Simulation summary

RPBE on rescaled r2SCAN geometries run on titanium (Ti) (No. 194), oxygen interstitial, lowest-energy site, O coordinated by 6 Ti, relative to gas-phase O2 (remark: the same calculation in r2SCAN missed its lab check on heats of solution) finished: heat of solution without zero-point correction = -5.09 eV, ZPE-corrected solution energy (ZPE from r2SCAN) = -5.05 eV
ωB97M-V/SMD//B3LYP-D4 run on OH⁻-mediated Si–N bond breaking in the SiF3-N(SiH3)2 cluster model of silicon nitride in water, plus 3 explicit H2O, etchant conc. 1 M, proceeding associatively (remark: this method missed its lab check; ωB97M-V's Si-N barriers are far below those from measured etch rates) finished: Gibbs free energy barrier at 25 °C (largest rise from the reactants or any preceding minimum) = 85.3 kJ/mol, common logarithm of the transition-state theory (TST) rate per bond per second in 1 molar etchant at 25 °C = -2.1
r2SCAN+rVV10 run on pristine Ir(111), surface Ir atom (bonded to 9 Ir, and to C of the adsorbate; 0.1 Å above the adsorbate-free surface's top heavy atom) beside reacted ZnMe2 (split into CH3Zn (on Ir) and CH3 (on Ir)), 0.98 nm⁻² coverage (remark: other products may be lower) finished: shortest Ir-Ir bond distance = 2.72 angstrom, longest Ir-Ir bond distance = 2.77 angstrom, d(Ir–C_ads) = 2.11 angstrom
RPBE run on FCC Cu symmetric tilt grain boundary (Σ33, rotation axis [1-10], GB plane (554)) (remark: the same calculation in r2SCAN missed its lab check; may depend on the cell's size) finished: grain boundary energy per unit area = 0.453 J/m^2
r²SCAN run on single Al adatom on the Al-terminated (001) surface of D0_22-Al3Nb, unreconstructed surface, lowest-energy termination (remark: not checked against measurements; this ideal face wouldn't be stable in equilibrium) finished: E_form^eff (T = 300 °C, vs. bulk crystal at exact stoichiometry) = -0.04 eV
transition-state theory on optB88-vdW//r2SCAN+rVV10 run on bare W(110) surface, reaction [CH3S]* + HfCl4 → Cl* + [CH3S]HfCl3 at a full inhibitor layer of methanethiol (bound by MeSH → CH3S* + ½ H2; 8.1 per nm²), less one molecule per cell,, 1.48 nm² surface unit cell, gas-phase pressure of 10 Pa (remark: not checked against measurements; a lower path may exist; the reference layer relaxed to a lower form; with estimated vibrations) finished: Arrhenius activation energy of the surface reaction starting from the adsorbed state at 250 °C = 1.34 eV, log10 of the rate constant from the adsorbed state in s⁻¹ at 250 °C = -1.6, log10 of the reactive sticking probability at 250 °C = -14.1
PBE0-D3(BJ)//ωB97X-D3(BJ) run on EI fragmentation MnBr(CO)3 + e⁻ → [CO]⁺ + MnBr(CO)2 + 2e⁻ (gas phase) (remark: not checked against measurements) finished: thermochemical reaction threshold ΔE(0 K) = 14.73 eV
scalar-relativistic Hartree-Fock run on two-atom system of uncharged Ne and Pd in free space, lowest-energy state found, with respect to the isolated atoms (remark: not checked against measurements) finished: interaction potential at an internuclear distance of 0.2 Å = 8588.8 eV, interaction potential at an internuclear distance of 0.25 Å = 5288.1 eV, interaction potential at an internuclear distance of 0.3 Å = 3449.1 eV, interaction potential at an internuclear distance of 0.35 Å = 2375.0 eV, interaction potential at an internuclear distance of 0.4 Å = 1705.9 eV, interaction potential at an internuclear distance of 0.45 Å = 1245.5 eV
r2SCAN ΔSCF run on amorphous In-Ga-Zn-O (In:Ga:Zn = 2:1:1), O atom (of a hydroxyl; neighbours Zn at 2.05 Å (which has 4 O), In at 2.23 Å (6 O), In at 2.25 Å (6 O); H at 0.979 Å; 0.98 Å from the defect) at interstitial H (charge -1; as a hydroxyl; nearest metals In at 2.6 Å, Zn at 2.6 Å, In at 2.6 Å, In at 2.6 Å and Zn at 2.7 Å) (remark: a learned potential made the glass; it may ionize in a larger cell; metals trap two of the electrons, and in HSE06 such forms are almost never as stable as charge +1; without the cell's charged background, about 0.2 eV higher per unit of positive charge) finished: ΔBE(O 1s) relative to the O mean in the defect-free film = 1.56 eV
ωB97M-V//ωB97X-D3(BJ) run on the gas-phase dissociation SiHBrI⁻ → SiHI + Br⁻ (remark: not checked against measurements) finished: ΔE_diss(0 K) = 2.01 eV
PBE0-D3(BJ)//ωB97X-D3(BJ) run on gaseous ScH(NHMe)2, name: hydridobis(methylamido)scandium (remark: not checked against measurements) finished: ionization energy without geometry relaxation = 8.14 eV, adiabatic ionisation potential (AIP) for forming the rearranged cation = 6.45 eV, electron affinity (adiabatic) = 0.30 eV, vertical electron detachment energy of the anion = 0.62 eV
r²SCAN run on amorphous-phase InGaZnO4, Ga atom (bonded to 4 O; 2.64 Å from the defect) at interstitial H (charge -1; as H on metal; nearest metals Ga at 1.6 Å, Ga at 2.6 Å, In at 2.7 Å, Zn at 2.9 Å and Ga at 3.0 Å) (remark: such values missed their lab check; a learned potential made the glass; usually not the lowest form at this charge; the sign means little, as η is near 1) finished: NQCC C_Q for Ga-71 = -18.7 MHz, quadrupolar asymmetry parameter ηQ = 0.92
PBEsol on rescaled r2SCAN geometries run on silicon (Si) (No. 227), mode I cleavage on (110), stepped cut, 7.69 × 10.88 Å cell (remark: not checked against measurements) finished: relaxed cleavage energy (sum over both faces, most stable structure found in r2SCAN) = 3.06 J/m^2
ωB97M-V//ωB97X-D3(BJ) run on gas-phase dissociative electron attachment e⁻ + GaH(OEt) → GaH⁻ + OEt (remark: not checked against measurements; a structure keeps a stray imaginary mode) finished: thermochemical reaction threshold ΔE(0 K) = 2.14 eV
ωB97M-V//ωB97X-D3(BJ) run on gas-phase dissociation norbornadiene⁺ → C7H7⁺ (SMILES C1=CC2C=C[C]1C2) + H, parent molecule: bicyclo[2.2.1]hepta-2,5-diene (remark: not checked against measurements) finished: ΔE_diss(0 K) = 3.68 eV
RPBE//r2SCAN+rVV10 run on Cl-terminated Ge(110), reaction GeH4(g) + Cl* → GeH3* + HCl(g) (exchange with a surface group; the two bonds swap partners) at a surface Ge atom, surface cell area 1.36 nm² (remark: not checked against measurements; includes the strain of a crowded layer) finished: reactant adsorption energy (negative if bound) = 0.06 eV, reaction energy with both reactants and products at infinite separation = 0.10 eV
ωB97M-V//ωB97X-D3(BJ) run on gaseous SiOF2, name: difluorooxosilicon finished: Si 3s character of the added electron's orbital in the geometry-optimised anion = 33 %, Si 3p character of the added electron's orbital in the geometry-optimised anion = 24 %, O 2p character of the added electron's orbital in the geometry-optimised anion = 20 %, F 2p character of the added electron's orbital in the geometry-optimised anion = 10 %, portion of the geometry-optimised anion's extra-electron orbital falling outside the shells occupied in the free atoms = 11 %, RMS radius of the excess-electron orbital in the relaxed anion = 1.7 angstrom
r2SCAN+rVV10 run on wurtzite AlN with Sb on 16.7% of the cation sites, stress-free, one quasi-random Al40Sb8N48 cell finished: longitudinal sound velocity v33^D = 8.95 km/s
r²SCAN run on Ni at the [1-100](11-22) STGB in hcp Ru (tilt axis [1-100], boundary plane (11-22)), 0.95 nm² per solute atom (remark: this method missed its lab check) finished: lowest segregation energy, referenced to a substitutional site in bulk Ru (negative values favour segregation) = -0.17 eV
DD-r2SCAN run on β-gallium oxide, substitutional nitrogen impurity at the oxygen site, O site with Ga coordination number 3 and average bond distance 1.91 Å, supercell moment 1 μB for charge +2, 0 μB for charge +1, metastable atomic arrangement for charge +1 (remark: such values missed their lab check) finished: energy released on relaxing charge state +2 from the equilibrium geometry of charge state +1 to its own = 2.02 eV, Huang–Rhys S of the final charge state +2 after a vertical transition at the geometry of charge state +1 = 64, effective phonon frequency ħΩ for charge state +2 in the +2/+1 configuration coordinate diagram = 29 meV, energy released on relaxing charge state +1 from the equilibrium geometry of charge state +2 to its own = 1.66 eV, Huang–Rhys S of the final charge state +1 after a vertical transition at the geometry of charge state +2 = 53, effective phonon frequency ħΩ for charge state +1 in the +2/+1 configuration coordinate diagram = 28 meV
ωB97M-V/C-PCM//B3LYP-D4 run on Ta-N bond-breaking reaction in wet etching of an oxidized tantalum nitride surface (modeled as the cluster TaO(OH)2-NHTaO(OH)2) by aqueous HF, extra explicit waters: 3, etchant: 1 M, path: new group binds to the metal first (remark: this method missed its lab check; the change with temperature is unreliable; B3LYP-D4 and ωB97M-V disagree, so the saddle may be misplaced; a lower path may exist; the metal has fewer neighbors than in many solids, so may react far more easily than its film; the metal may hold too few waters; ωB97M-V's barriers on metals are below measured ones; forms with a further bridge, which can be much lower, were left out) finished: common logarithm of the transition-state theory (TST) rate per bond per second in 1 molar etchant at 80 °C = -12.6
DD-PBE0 on HSE06 geometries run on monoclinic hafnium oxide, pair made of a substitutional carbon impurity at the oxygen site and a substitutional silicon impurity at the hafnium site, q = +1, S = 1/2, 4-fold coordinated O site with a mean Hf–O distance of 2.20 Å, approximate C1 symmetry (remark: this charge is never the stable one) finished: total net spin on carbon atoms = 0.73 electrons, total net spin on hafnium atoms = 0.04 electrons, total net spin on oxygen atoms = 0.21 electrons, total net spin on silicon atoms = 0.02 electrons
HSE06 run on H_i defect in amorphous In-Zn oxide, cation ratio In:Zn = 2:1, N = 168 atoms, sample 2, EF − E_CBM = 0, with respect to ½H2 (remark: a learned potential made the glass; not checked against measurements; includes a lasting rearrangement of the glass) finished: defect formation energy at the lowest-energy site (q = -1, OH beside two trapped electrons) = 0.10 eV
LDA run on Be-doped anatase TiO2 with 1 Be substituting for Ti and 1 oxygen vacancy per 8 formula units, most favorable arrangement found, P1 symmetry, no external stress, a ≤ b in the ideal anatase frame (remark: the same calculation in r2SCAN+rVV10 missed its lab check) finished: soft-mode frequency along the a axis = 264 cm-1, frequency of the soft mode polarized along b = 306 cm-1, soft-mode frequency ωs in the c direction = 430 cm-1, soft-mode fraction of the ionic dielectric constant along a = 0.10, soft-mode dielectric strength normalised to the sum over all polar phonons (E ∥ b) = 0.11, fraction of the c-axis ionic permittivity due to the soft mode = 0.27
rev-vdW-DF2 run on cyclo[CH2CHCHCHCH2CHCHCH] ring on Al-terminated CuAl2(001) (θ phase) finished: q_Bader(ads) = -1.65 e, ΔΦ_ads at an area of 1.46 nm² per adsorbate = -0.50 eV, highest harmonic wavenumber of the adsorbate = 3016 cm-1
scalar-relativistic Hartree-Fock run on two-atom system of uncharged Se and Rb in free space, lowest-lying state found, central collision (b = 0), energy in the centre-of-mass frame (remark: not checked against measurements) finished: closest-approach distance at 1000 eV = 0.620 angstrom, closest-approach distance at 3000 eV = 0.4349 angstrom
r2SCAN+rVV10//rev-vdW-DF2 run on reaction H2* → 2 H* on Si-terminated TaSi2(10-12) (remark: the same calculation in rev-vdW-DF2 missed its lab check; DFT didn't follow the whole path) finished: energy barrier for the surface reaction from the adsorbed initial state = 0.54 eV, transition-state level on the energy profile, with the gas-phase reactant as zero = 0.49 eV
HSE06 run on wurtzite-structure AlN containing 4.17 at.% strontium and 4.17 at.% zirconium relative to total cations, unstressed, disorder represented by a single Al44Sr2Zr2N48 quasirandom cell finished: ε⊥^S (static, E ⊥ c) = 8.45, static relative permittivity εr along c at constant strain = 11.01
ωB97M(2)//PBE0-D3(BJ) run on gas-phase reaction SiMe3(OEt) + H2O → SiMe2(OH)(OEt) + CH4 (remark: not checked against measurements; the barrier from the reactants' complex may be much higher) finished: HTS − ΣH(separated reactants) at 298 K, one step = 185.8 kJ/mol
r2SCAN+rVV10//rev-vdW-DF2 run on elementary step SiHI3* → SiHI2* + I* at the Co/Si-terminated (100) surface of CoSi (remark: not checked against measurements; an adsorbate has partly split; the slab's lower magnetic state isn't used) finished: energy of reaction with all species adsorbed separately = -0.70 eV
r²SCAN run on w-aluminum nitride, substitutional oxygen impurity at the nitrogen site, lowest-energy configuration for each charge state (remark: not checked against measurements) finished: lowest eigenvalue of the elastic dipole tensor in charge state -1, with the Fermi level at the VBM (positive for lattice expansion) = 1.9 eV, middle principal elastic dipole moment at charge -1, Fermi level at VBM (sign convention: positive expands the crystal) = 6.4 eV, largest principal elastic dipole component, q = -1, Fermi level referenced to and set at the VBM (positive sign for lattice dilation) = 12.3 eV
ωB97M-V/C-PCM//B3LYP-D4 run on acid hydrolysis of the Si–Si bond in the silicon cluster model Si(SiH3)F2-SiH3 by H3O⁺ in aqueous solution, direct mechanism with no adduct intermediate, 3 additional explicit waters, etchant concentration 1 mol/L (remark: this method missed its lab check; the change with temperature is unreliable; probably too high, as the hydronium must stay beside the bond) finished: common logarithm of the transition-state theory (TST) rate per bond per second in 1 molar etchant at 80 °C = -14.5, common logarithm of the transition-state theory (TST) rate per bond per second in 1 molar etchant at 160 °C = -11.2